Relaxed structures from a DFT study of B substituting for Si at the coincidence interface of tetragonal MoSi2(110) with O-terminated α-quartz SiO2(0001)

They can include metastable forms and reference structures, such as a clean host or a free molecule. Learned potentials proposed many of the starting structures, and made any amorphous part.

A periodic cell (BMo47O84Si128), relaxed in r2SCAN with the first 48 atoms held:
260
Lattice="13.5521 0 0 6.7438 11.755 0 -0.2335 0.089 22.9267" pbc="T T T"
Si 16.516 5.208 0.252
Si 14.206 8.975 0.281
Si 16.353 10.419 0.336
Si 7.395 2.476 0.444
Si 11.933 5.32 0.374
Si 7.378 5.059 0.493
Si 9.69 6.48 0.521
Si 7.354 10.395 0.459
Si 11.919 10.469 0.474
Mo 9.691 11.632 0.635
Si 2.939 2.711 0.666
Mo 9.672 3.852 0.741
Mo 14.16 3.919 0.703
Mo 7.372 7.801 0.739
Mo 16.52 7.82 0.676
Mo 18.681 11.581 0.721
Si 5.207 1.284 0.845
Mo 5.17 3.839 0.82
Si 14.221 6.475 0.783
Mo 11.906 7.844 0.814
Mo 14.148 11.671 0.774
Si 9.551 1.259 0.918
Si 5.196 6.381 0.853
Si 9.777 9.135 0.862
Si 18.684 9.075 0.961
Si 13.561 1.619 1.105
Si 11.735 5.017 20.385
Si 16.52 6.663 20.63
Si 7.005 3.799 20.745
Si 12.997 10.16 20.708
Si 10.858 0.272 20.845
Si 2.146 1.629 20.866
O 11.549 3.495 20.899
Si 7.978 8.313 20.953
O 2.802 5.294 21.49
O 13.618 8.91 21.526
O 2.365 0.235 21.636
O 16.378 7.924 21.607
O 7.434 2.557 21.688
O 6.739 5.064 21.739
O 11.591 6.006 21.662
O 17.234 10.795 21.851
O 12.468 11.173 21.883
O 11.331 1.356 22
O 8.478 7.139 22.009
O 7.2 9.367 21.969
O 1.94 2.75 22.056
Si 11.523 3.014 22.494
Si 4.029 0.562 2.943
Mo 1.8 1.885 2.881
Si 8.574 3.202 2.912
Si 13.048 3.306 2.926
Si 6.303 4.48 2.928
Si 10.805 4.5 2.857
Si 15.311 4.53 2.893
Mo 8.554 5.826 2.935
Si 10.818 7.13 2.939
Si 15.355 7.148 2.921
Si 8.513 8.411 2.935
Si 13.06 8.454 2.915
Si 8.55 11.036 2.891
Si 13.07 11.02 2.904
Si 17.547 11.033 2.89
Si 8.532 0.551 3.009
Mo 6.289 1.89 3.01
Mo 10.832 1.869 2.987
Si 4.048 3.228 2.964
Mo 4.036 5.83 3.008
Mo 13.072 5.84 2.957
Si 6.31 7.116 2.976
Si 17.536 8.422 3.021
Mo 6.295 9.727 3.014
Mo 10.786 9.744 3.017
Mo 15.325 9.729 3.006
Si 13.07 0.472 3.067
Si 5.186 1.242 5.189
Si 0.672 1.255 5.21
Si 9.708 1.251 5.211
Si 2.893 2.547 5.188
Si 7.434 2.548 5.234
Si 11.944 2.559 5.213
Mo 14.203 3.846 5.187
Mo 5.165 3.857 5.223
Mo 9.691 3.853 5.206
Si 7.44 5.161 5.191
Si 11.94 5.168 5.204
Si 16.452 5.17 5.226
Si 9.659 6.447 5.176
Si 5.149 6.462 5.211
Si 14.179 6.466 5.18
Mo 7.418 7.766 5.23
Mo 11.933 7.765 5.213
Mo 16.448 7.769 5.242
Si 5.163 9.083 5.242
Si 9.674 9.079 5.201
Si 14.2 9.091 5.199
Si 7.406 10.364 5.245
Si 11.926 10.379 5.222
Si 16.431 10.375 5.22
Mo 9.646 11.709 5.202
Mo 14.18 11.695 5.239
Mo 18.7 11.692 5.241
Si 4.031 0.573 7.425
Si 10.803 7.107 7.438
Si 15.322 7.14 7.449
Mo 10.781 9.718 7.445
Si 8.558 0.602 7.512
Si 13.063 0.602 7.462
Mo 1.771 1.905 7.454
Mo 6.29 1.89 7.461
Mo 10.814 1.925 7.482
Si 4.049 3.214 7.46
Si 8.571 3.193 7.525
Si 13.074 3.206 7.51
Si 6.297 4.497 7.48
Si 10.808 4.483 7.519
Si 15.325 4.5 7.519
Mo 4.021 5.824 7.465
Mo 8.552 5.787 7.473
Mo 13.077 5.798 7.474
Si 6.289 7.117 7.495
Si 8.543 8.401 7.488
Si 13.055 8.428 7.481
Si 17.608 8.466 7.55
Mo 6.276 9.711 7.494
Mo 15.308 9.739 7.476
Si 8.515 11.019 7.484
Si 13.036 11.034 7.492
Si 17.576 11.046 7.514
Si 5.113 1.267 9.648
Si 2.931 2.453 9.646
Mo 5.149 3.861 9.611
Mo 9.585 11.667 9.639
Mo 18.702 11.706 9.625
Si 0.594 1.246 9.685
B 10.517 1.627 9.654
Si 7.46 5.081 9.724
Si 2.966 5.259 9.75
Si 9.72 6.413 9.672
Si 5.136 6.476 9.731
Si 14.191 6.468 9.692
Mo 7.452 7.717 9.722
Mo 11.951 7.729 9.651
Mo 16.442 7.849 9.697
Si 9.733 9.039 9.729
Mo 14.048 11.679 9.692
Si 7.395 2.521 9.762
Mo 9.734 3.805 9.774
Mo 14.306 3.821 9.801
Si 12.02 5.085 9.756
Si 14.196 9.134 9.77
Si 7.364 10.337 9.781
Si 11.849 10.37 9.752
Si 16.381 10.602 9.768
Mo 5.125 9.142 10.185
Mo 12.05 2.608 10.867
Si 6.754 0.567 11.915
O 10.068 3.681 11.928
Si 15.627 3.961 11.867
Si 7.632 6.725 11.914
Si 16.655 8.759 11.913
Si 8.942 11.384 11.909
Si 12.301 7.598 11.975
O 3.525 3.26 12.333
O 5.428 1.327 12.532
O 18.26 8.818 12.515
O 0.875 0.085 12.746
O 12.524 2.026 12.651
O 8.753 5.863 12.721
O 13.599 7.001 12.761
O 9.615 10.236 12.826
O 6.333 6.693 12.937
O 15.785 9.664 12.932
O 15.32 4.958 13.118
O 7.685 0.266 13.217
Si 9.436 4.445 13.206
O 11.346 8.154 13.163
Si 4.515 2.413 13.331
Si 13.411 1.047 13.584
Si 5.545 7.93 13.629
Si 14.355 6.051 13.833
Si 10.463 9.327 13.836
Si 15.246 10.818 13.935
O 8.242 3.622 14
O 5.556 3.399 14.073
O 3.52 1.611 14.327
O 10.611 4.831 14.267
O 6.678 8.866 14.312
O 12.405 0.137 14.474
O 14.405 1.889 14.565
O 4.436 7.359 14.642
O 11.505 10.321 14.566
O 13.227 5.281 14.678
O 15.328 6.981 14.732
O 16.512 11.456 14.671
O 9.373 8.589 14.761
O 14.19 10.109 14.925
Si 6.921 3.548 14.955
Si 2.272 1.849 15.348
Si 11.765 5.115 15.357
Si 7.89 8.723 15.393
Si 17.88 11.763 15.465
Si 16.697 7.112 15.591
Si 12.735 10.255 15.619
O 6.747 4.913 15.806
O 6.999 2.281 15.975
O 2.463 3.29 16.024
O 10.899 1.395 16.25
O 11.429 6.485 16.162
O 7.639 7.38 16.215
O 7.882 10.033 16.313
O 2.323 0.651 16.429
O 11.894 3.861 16.367
O 3.39 5.744 16.405
O 12.516 8.936 16.497
O 18.145 10.534 16.489
O 12.683 11.623 16.457
O 16.553 8.389 16.569
Si 7.273 5.977 16.899
Si 6.56 1.207 17.111
Si 2.717 4.451 17.108
Si 11.319 2.615 17.213
Si 11.962 7.6 17.207
Si 8.497 11.156 17.284
O 8.626 5.382 17.549
Si 17.35 9.495 17.452
O 14.834 4.875 17.718
O 7.91 0.778 17.911
O 9.998 3.126 17.999
O 6.102 6.299 17.968
O 13.231 7.014 18.006
O 5.392 1.806 18.063
O 10.718 8.067 18.142
O 12.473 2.071 18.212
O 3.742 3.899 18.216
O 9.699 10.538 18.181
O 7.255 11.654 18.175
O 16.246 10.346 18.289
O 4.905 8.719 18.351
Si 9.351 4.46 18.653
Si 14.171 5.937 18.75
Si 5.558 7.39 19.041
Si 15.333 11.511 18.967
Si 13.243 0.945 19.08
Si 4.536 2.77 19.053
Si 10.349 9.343 19.072
O 10.562 5.321 19.306
O 15.379 6.71 19.475
O 8.218 4.058 19.72
O 13.213 5.124 19.755
O 11.72 9.811 19.778
O 14.134 10.844 19.802
O 9.572 0.622 19.941
O 3.434 1.95 19.92
O 4.434 6.672 19.927
O 6.863 7.814 19.913
O 18.895 11.813 19.905
O 0.76 1.68 20.034
O 5.608 3.504 20
O 9.249 8.908 20.183

A slab (BMo47O84Si128, net moment 1.7 μB), relaxed in r2SCAN with the first 48 atoms held:
260
Lattice="13.5521 0 0 6.7438 11.755 0 0 0 35.76" pbc="T T F"
Si 11.735 5.017 15.068
Si 16.52 6.663 15.313
Si 7.005 3.799 15.428
Si 12.997 10.16 15.391
Si 10.858 0.272 15.528
Si 2.146 1.629 15.549
O 11.549 3.495 15.582
Si 7.978 8.313 15.636
O 16.354 5.294 16.173
O 13.618 8.91 16.209
O 2.365 0.235 16.319
O 11.591 6.006 16.345
O 16.378 7.924 16.29
O 7.434 2.557 16.372
O 6.739 5.064 16.422
O 17.234 10.795 16.534
O 12.468 11.173 16.567
O 11.331 1.356 16.683
O 1.94 2.75 16.739
O 8.478 7.139 16.692
O 7.2 9.367 16.652
Si 11.523 3.014 17.177
Si 16.282 5.297 17.862
Si 13.972 9.064 17.891
Si 16.12 10.508 17.946
Si 11.7 5.409 17.984
Si 7.162 2.565 18.054
Si 7.144 5.148 18.103
Si 9.457 6.569 18.131
Si 7.121 10.484 18.069
Si 11.685 10.558 18.084
Mo 9.457 11.721 18.245
Si 2.705 2.8 18.276
Mo 13.926 4.008 18.313
Mo 7.139 7.89 18.349
Mo 16.287 7.909 18.286
Mo 18.447 11.67 18.331
Mo 7.171 0.005 18.384
Mo 4.936 3.928 18.43
Mo 9.439 3.941 18.351
Si 13.987 6.564 18.393
Mo 11.673 7.933 18.424
Si 9.317 1.348 18.528
Si 4.974 1.372 18.454
Si 4.962 6.47 18.463
Si 9.544 9.224 18.472
Si 18.451 9.164 18.571
Si 13.327 1.708 18.715
O 4.014 2.946 6.504
O 4.98 1.69 6.687
O 5.431 7.739 6.85
O 13.773 0.627 6.862
O 8.919 5.312 6.888
O 11.008 8.505 6.966
O 15.117 11.378 7.11
O 15.073 5.349 7.189
O 7.621 11.169 7.707
Si 4.429 2.48 7.996
O 8.364 6.203 8.114
O 17.592 9.543 8.065
O 11.445 7.613 8.237
O 15.631 4.366 8.336
Si 5.091 8.264 8.332
Si 9.083 4.775 8.404
O 16.233 9.176 8.429
Si 13.541 0.546 8.46
Si 10.575 8.975 8.453
Si 15.374 10.636 8.485
Si 14.599 5.571 8.723
O 5.462 3.34 8.873
O 3.412 1.7 8.963
O 8.157 3.583 8.963
O 9.071 8.893 8.959
O 12.116 0.211 9.078
O 10.512 4.7 9.114
O 6.392 8.836 9.111
O 13.118 5.208 9.178
O 11.341 10.194 9.185
O 4.342 7.207 9.31
O 14.038 10.126 9.262
O 14.304 1.575 9.437
O 16.223 11.609 9.485
O 15.193 6.769 9.618
Si 6.765 3.545 9.797
Si 7.779 8.752 9.908
Si 11.767 5.09 10.046
Si 2.237 1.77 10.059
Si 12.685 10.219 10.106
Si 10.921 0.046 10.152
Si 16.655 7.013 10.31
O 6.63 4.957 10.571
O 7.829 7.36 10.731
O 6.848 2.324 10.847
O 2.296 3.207 10.777
O 11.475 6.481 10.826
O 7.866 9.997 10.95
O 10.852 1.417 10.999
O 12.665 11.579 10.989
O 2.45 0.576 11.139
O 11.972 3.876 11.105
O 3.406 5.646 11.136
O 12.58 8.934 11.085
O 17.997 10.538 11.128
O 16.549 8.271 11.332
Si 7.287 6.071 11.529
Si 6.499 1.086 11.808
Si 2.721 4.36 11.815
Si 12.041 7.617 11.83
Si 11.324 2.637 11.919
Si 8.5 11.103 11.93
Si 17.296 9.469 12.123
O 8.596 5.428 12.243
O 14.883 4.818 12.507
O 7.884 0.678 12.559
O 6.135 6.497 12.578
O 13.296 7.007 12.637
O 10.003 3.184 12.69
O 3.805 3.751 12.838
O 10.808 8.067 12.798
O 7.254 11.658 12.807
O 5.367 1.556 12.879
O 12.453 2.072 12.941
O 9.653 10.466 12.88
O 16.198 10.276 13.008
O 18.445 8.816 13.077
Si 9.337 4.506 13.334
Si 14.188 5.936 13.437
Si 15.33 11.477 13.645
Si 13.249 0.924 13.745
Si 4.57 2.667 13.743
Si 5.539 7.47 13.714
Si 10.366 9.303 13.742
O 10.548 5.351 14.018
O 15.357 6.735 14.197
O 8.229 4.088 14.43
O 13.205 5.151 14.446
O 11.713 9.811 14.478
O 14.145 10.863 14.539
O 12.171 0.048 14.615
O 9.581 0.607 14.608
O 4.424 6.69 14.581
O 6.829 7.838 14.639
O 14.324 1.654 14.711
O 3.456 1.943 14.668
O 5.635 3.469 14.656
O 9.278 8.839 14.868
Mo 1.568 1.973 20.512
Si 8.336 3.293 20.514
Si 12.812 3.401 20.517
Si 6.065 4.566 20.545
Si 10.568 4.595 20.457
Si 15.086 4.624 20.476
Si 10.584 7.223 20.542
Si 15.124 7.239 20.526
Si 8.278 8.499 20.546
Si 12.829 8.55 20.521
Si 8.32 11.127 20.5
Si 12.837 11.112 20.515
Si 17.309 11.12 20.479
Si 8.296 0.643 20.62
Si 3.797 0.655 20.557
Mo 6.054 1.975 20.634
Mo 10.595 1.961 20.601
Si 3.816 3.315 20.581
Mo 3.805 5.922 20.626
Mo 8.318 5.915 20.559
Mo 12.841 5.935 20.576
Si 6.077 7.203 20.588
Si 17.301 8.509 20.631
Mo 6.061 9.816 20.632
Mo 10.552 9.838 20.643
Mo 15.093 9.82 20.628
Si 12.836 0.559 20.668
Mo 2.67 0.049 22.85
Mo 11.724 0.025 22.845
Si 4.955 1.332 22.82
Si 9.479 1.342 22.82
Si 14.003 1.353 22.795
Si 2.663 2.639 22.835
Si 7.191 2.633 22.848
Si 11.692 2.638 22.791
Mo 9.457 3.944 22.823
Mo 13.971 3.943 22.784
Si 7.2 5.252 22.808
Si 11.697 5.283 22.792
Si 16.228 5.257 22.832
Si 4.916 6.544 22.827
Si 9.421 6.548 22.782
Si 13.954 6.575 22.78
Mo 11.701 7.868 22.832
Si 9.444 9.17 22.817
Si 13.97 9.185 22.81
Si 18.483 9.161 22.849
Si 7.189 10.443 22.837
Si 11.704 10.482 22.846
Si 16.198 10.465 22.81
Mo 7.214 0.033 22.877
Mo 4.926 3.938 22.855
Mo 7.178 7.859 22.859
Mo 16.22 7.861 22.875
Si 12.805 3.456 24.91
Si 12.904 0.507 24.957
Si 3.779 0.663 25.092
Si 8.343 0.701 25.148
Mo 1.504 1.971 25.11
Mo 6.063 1.98 25.121
Mo 10.646 2.023 25.108
Si 8.354 3.304 25.09
Si 6.041 4.564 25.099
Si 10.544 4.615 25.092
Si 15.109 4.613 25.059
Mo 3.783 5.877 25.093
Mo 8.309 5.899 25.079
Mo 12.851 5.911 25.07
Si 6.043 7.186 25.145
Si 10.579 7.229 25.065
Si 15.092 7.234 25.101
Si 8.302 8.489 25.112
Si 12.816 8.523 25.083
Si 17.348 8.511 25.147
Mo 6.032 9.789 25.123
Mo 10.565 9.819 25.062
Mo 15.091 9.843 25.116
Si 8.32 11.094 25.123
Si 17.35 11.127 25.08
Si 3.812 3.274 25.155
Si 12.84 11.149 25.158
B 12.812 2 26.289
Mo 11.782 0.095 27.238
Mo 13.947 3.869 27.2
Mo 11.701 7.853 27.22
Si 4.911 1.169 27.346
Si 7.265 2.665 27.288
Mo 9.447 4.026 27.312
Si 7.106 5.229 27.279
Si 11.651 5.285 27.295
Si 16.185 5.444 27.344
Si 9.467 6.637 27.321
Mo 7.149 7.817 27.305
Mo 16.182 7.989 27.312
Si 9.458 9.148 27.336
Si 13.874 9.252 27.333
Si 16.273 10.671 27.317
Mo 9.397 11.7 27.252
Mo 7.254 0.072 27.355
Si 2.661 2.419 27.404
Mo 4.922 3.874 27.38
Si 4.868 6.528 27.446
Si 11.621 10.403 27.368
Si 9.593 1.46 27.465
Si 13.877 6.505 27.488
Si 7.135 10.424 27.475
Mo 18.455 9.162 27.587
Si 14.051 1.237 27.823
Mo 11.778 2.82 28.088
Si 2.528 3.973 29.09
Si 5.976 2.157 29.167
Si 8.365 5.746 29.178
Si 15.355 9.563 29.204
Si 12.978 4.963 29.321

A slab (Mo47O84Si129, net moment 1.7 μB), relaxed in r2SCAN with the first 48 atoms held:
260
Lattice="13.5521 0 0 6.7438 11.755 0 0 0 35.76" pbc="T T F"
Si 11.735 5.017 15.068
Si 16.52 6.663 15.313
Si 7.005 3.799 15.428
Si 12.997 10.16 15.391
Si 10.858 0.272 15.528
Si 2.146 1.629 15.549
O 11.549 3.495 15.582
Si 7.978 8.313 15.636
O 16.354 5.294 16.173
O 13.618 8.91 16.209
O 2.365 0.235 16.319
O 11.591 6.006 16.345
O 16.378 7.924 16.29
O 7.434 2.557 16.372
O 6.739 5.064 16.422
O 17.234 10.795 16.534
O 12.468 11.173 16.567
O 11.331 1.356 16.683
O 1.94 2.75 16.739
O 8.478 7.139 16.692
O 7.2 9.367 16.652
Si 11.523 3.014 17.177
Si 16.282 5.297 17.862
Si 13.972 9.064 17.891
Si 16.12 10.508 17.946
Si 11.7 5.409 17.984
Si 7.162 2.565 18.054
Si 7.144 5.148 18.103
Si 9.457 6.569 18.131
Si 7.121 10.484 18.069
Si 11.685 10.558 18.084
Mo 9.457 11.721 18.245
Si 2.705 2.8 18.276
Mo 13.926 4.008 18.313
Mo 7.139 7.89 18.349
Mo 16.287 7.909 18.286
Mo 18.447 11.67 18.331
Mo 7.171 0.005 18.384
Mo 4.936 3.928 18.43
Mo 9.439 3.941 18.351
Si 13.987 6.564 18.393
Mo 11.673 7.933 18.424
Si 9.317 1.348 18.528
Si 4.974 1.372 18.454
Si 4.962 6.47 18.463
Si 9.544 9.224 18.472
Si 18.451 9.164 18.571
Si 13.327 1.708 18.715
O 4.017 2.94 6.503
O 4.984 1.684 6.689
O 5.43 7.738 6.85
O 13.778 0.623 6.863
O 8.919 5.31 6.886
O 11.012 8.504 6.966
O 15.116 11.375 7.11
O 15.074 5.351 7.188
O 7.626 11.168 7.711
Si 4.434 2.478 7.996
O 8.365 6.204 8.112
O 17.596 9.544 8.066
O 11.451 7.614 8.237
O 15.633 4.367 8.334
Si 5.094 8.264 8.332
Si 9.086 4.777 8.403
O 16.236 9.176 8.429
Si 13.546 0.546 8.461
Si 10.579 8.975 8.452
Si 15.377 10.636 8.485
Si 14.602 5.572 8.723
O 5.468 3.342 8.869
O 3.418 1.701 8.967
O 8.162 3.586 8.967
O 9.076 8.89 8.96
O 12.12 0.212 9.08
O 10.516 4.705 9.111
O 6.397 8.836 9.107
O 13.122 5.208 9.181
O 11.345 10.196 9.183
O 4.347 7.209 9.312
O 14.043 10.125 9.266
O 14.308 1.577 9.436
O 16.227 11.61 9.483
O 15.197 6.769 9.617
Si 6.767 3.547 9.797
Si 7.783 8.754 9.907
Si 11.769 5.091 10.046
Si 2.24 1.772 10.06
Si 12.687 10.22 10.106
Si 10.924 0.046 10.151
Si 16.658 7.014 10.311
O 6.63 4.959 10.57
O 7.83 7.363 10.733
O 6.848 2.326 10.846
O 2.298 3.21 10.777
O 11.478 6.481 10.827
O 7.869 10.001 10.945
O 10.852 1.417 11
O 12.666 11.581 10.988
O 2.452 0.579 11.141
O 11.971 3.876 11.104
O 3.41 5.647 11.137
O 12.579 8.936 11.086
O 17.999 10.537 11.128
O 16.549 8.272 11.333
Si 7.287 6.073 11.529
Si 6.498 1.088 11.808
Si 2.72 4.363 11.816
Si 12.04 7.62 11.831
Si 11.323 2.638 11.919
Si 8.5 11.106 11.929
Si 17.297 9.47 12.123
O 8.595 5.429 12.245
O 14.879 4.824 12.5
O 7.881 0.682 12.563
O 6.133 6.499 12.576
O 13.292 7.013 12.644
O 10.002 3.185 12.688
O 3.797 3.754 12.845
O 10.804 8.069 12.796
O 7.251 11.659 12.804
O 5.361 1.56 12.874
O 12.452 2.074 12.942
O 9.65 10.468 12.882
O 16.197 10.28 13.005
O 18.443 8.818 13.079
Si 9.337 4.507 13.334
Si 14.186 5.938 13.437
Si 15.329 11.479 13.646
Si 13.248 0.925 13.744
Si 4.568 2.669 13.743
Si 5.538 7.472 13.715
Si 10.365 9.305 13.743
O 10.549 5.351 14.017
O 15.357 6.734 14.196
O 8.231 4.089 14.432
O 13.206 5.15 14.447
O 11.713 9.812 14.478
O 14.146 10.862 14.54
O 12.171 0.049 14.615
O 9.581 0.608 14.608
O 4.425 6.691 14.582
O 6.829 7.838 14.638
O 14.325 1.654 14.709
O 3.458 1.943 14.672
O 5.637 3.469 14.652
O 9.279 8.84 14.869
Mo 1.569 1.974 20.508
Si 8.336 3.292 20.508
Si 12.82 3.396 20.534
Si 6.063 4.569 20.547
Si 10.574 4.594 20.453
Si 15.082 4.617 20.508
Si 10.584 7.222 20.541
Si 15.125 7.235 20.527
Si 8.279 8.501 20.544
Si 12.829 8.548 20.518
Si 8.318 11.128 20.501
Si 12.836 11.111 20.511
Si 17.316 11.125 20.494
Si 8.297 0.641 20.613
Si 3.797 0.656 20.555
Mo 6.053 1.977 20.627
Mo 10.602 1.962 20.596
Si 3.815 3.319 20.584
Mo 3.803 5.92 20.63
Mo 8.315 5.92 20.552
Mo 12.844 5.934 20.57
Si 6.074 7.204 20.59
Si 17.304 8.509 20.633
Mo 6.064 9.815 20.628
Mo 10.553 9.838 20.634
Mo 15.095 9.819 20.62
Si 12.84 0.566 20.677
Mo 2.673 0.047 22.832
Mo 11.73 0.025 22.846
Si 4.95 1.339 22.81
Si 9.48 1.343 22.793
Si 13.995 1.353 22.822
Si 2.668 2.641 22.83
Si 7.185 2.633 22.829
Si 11.715 2.648 22.826
Mo 9.454 3.947 22.795
Mo 13.973 3.94 22.81
Si 7.195 5.256 22.811
Si 11.717 5.268 22.792
Si 4.914 6.543 22.834
Si 9.425 6.544 22.779
Si 13.955 6.563 22.781
Mo 11.7 7.866 22.816
Si 9.438 9.173 22.806
Si 13.97 9.182 22.797
Si 7.178 10.461 22.844
Si 11.702 10.483 22.833
Si 16.203 10.467 22.805
Mo 7.208 0.032 22.86
Mo 4.93 3.944 22.861
Si 16.224 5.253 22.863
Mo 7.178 7.86 22.857
Mo 16.222 7.86 22.872
Si 18.485 9.171 22.853
Si 8.319 3.306 25.014
Si 10.569 4.596 25.01
Si 10.572 7.232 25.043
Mo 10.559 9.824 25.044
Si 3.794 0.665 25.064
Si 8.331 0.68 25.117
Si 12.858 0.683 25.084
Mo 1.546 1.996 25.09
Mo 6.06 1.982 25.112
Mo 10.592 2.013 25.067
Si 6.044 4.576 25.142
Mo 3.791 5.89 25.117
Mo 8.313 5.893 25.081
Mo 12.847 5.909 25.067
Si 6.047 7.197 25.148
Si 15.095 7.235 25.079
Si 8.299 8.505 25.099
Si 12.812 8.524 25.053
Si 17.353 8.523 25.134
Mo 6.036 9.81 25.12
Mo 15.081 9.835 25.089
Si 8.297 11.12 25.088
Si 12.833 11.145 25.137
Si 17.357 11.147 25.081
Si 3.814 3.295 25.172
Si 12.858 3.306 25.153
Si 15.079 4.587 25.163
Mo 9.515 3.956 27.232
Si 11.628 5.355 27.157
Mo 11.708 7.864 27.22
Mo 9.412 11.717 27.208
Mo 18.49 11.751 27.23
Mo 7.233 0.055 27.345
Si 4.902 1.193 27.338
Si 7.271 2.65 27.274
Si 9.435 6.691 27.298
Mo 7.147 7.849 27.293
Mo 16.193 7.987 27.304
Si 9.463 9.185 27.332
Si 13.882 9.247 27.289
Si 11.62 10.418 27.349
Si 16.249 10.626 27.286
Si 14.015 1.273 27.373
Si 9.539 1.396 27.364
Si 2.633 2.431 27.373
Si 11.834 2.475 27.418
Mo 4.925 3.875 27.426
Mo 13.944 4.005 27.401
Si 7.195 5.218 27.412
Si 16.189 5.465 27.365
Si 13.939 6.602 27.364
Si 4.893 6.523 27.48
Si 7.157 10.443 27.487
Mo 18.488 9.141 27.571
Si 2.635 3.95 29.072
Mo 11.106 4.051 29.133
Si 6.055 2.048 29.174
Si 12.36 6.18 29.23
Si 15.336 9.547 29.191
Si 8.851 5.444 29.26
